Simulation summary

crystal, symmetry, case, method, result
Zn2HfSnO6, P21/c, -, DFT (r2SCAN), calculated energy gap 3.17 eV
TiHf₂Hg, #123, on the lattice of MgHf2Ti, mBEEF, mean carrier speed at the Fermi energy 2.544 10⁵ m/s